When a neutral Ge vacancy in Sn2GeSi [P-4m2] (under +0.5% of biaxial strain in the (001) plane, 32-atom cell) is calculated with PBE+D3, the calculated energy gap between occupied and unoccupied states is 0.000 eV.